Simulation summary

gaseous Ni(dmamp), name: (1-dimethylamino-2-methyl-2-propoxo)nickel | G0W0@ωB97X-D3(BJ)//ωB97X-D3(BJ) (remark: not checked against measurements) | binding energy of occupied level 13 counted down from the HOMO, degenerate levels counted once 9.5 eV | binding energy of occupied level 14 counted down from the HOMO, degenerate levels counted once 10.6 eV | binding energy of occupied level 15 counted down from the HOMO, degenerate levels counted once 11.5 eV | binding energy of occupied level 16 counted down from the HOMO, degenerate levels counted once 11.6 eV | binding energy of occupied level 17 counted down from the HOMO, degenerate levels counted once 11.8 eV | binding energy of occupied level 18 counted down from the HOMO, degenerate levels counted once 11.8 eV
wurtzite Al0.67Sc0.33N co-doped with Mg (4.17% of cation sites) and Hf (4.17% of cation sites), stress-free, one quasi-random Al28Sc16Hf2Mg2N48 cell, lowest unconstrained path found for polarization reversal in 48 formula units | HSE06 on r2SCAN+rVV10 geometries (remark: not checked against measurements; its saddle is one of uniform reversal) | ferroelectric switching energy barrier 44.0 meV per formula unit